Within PBEsol, Y$_{2}$O$_{3}$ (yttrium oxide) (space group R-3c, #167) is found to have a computed band gap of 4.4 eV. In experiments on Y2O3 (cubic, Ia-3), the band gap is 5.6 eV. An Au-for-Co substitution (site 2 of 2) in NbMoCo$_{6}$ intermetallic (space group P-6m2, #187) (1 in every 18 substituted) was studied in PBEsol, where its near-Fermi-level density of states (DOS, window half-width ≈ 0.4 eV) equals 0.919 states/eV per atom, its near-E$_{F}$ spin polarization equals -9.21 %, its total spin magnetic moment of the cell equals 5.353 μB and its maximum site-projected spin moment equals 0.422 μB. A neutral Ge vacancy defect (next to 2 Ge and 2 Si) in Ge$_{5}$Si (space group Cm, #8) (30-atom supercell) was studied in r2SCAN (remark: doubtful: the moment doesn't fit the electron count, so bands are partly filled on this k-mesh), where its total spin magnetic moment of the cell equals 0.519 μB and its maximum site-projected spin moment equals 0.096 μB. Ge7Si5 (space group P3m1) was studied in r2SCAN, where its unit cell dimension a equals 3.938 Å and its lattice parameter c equals 19.27 Å.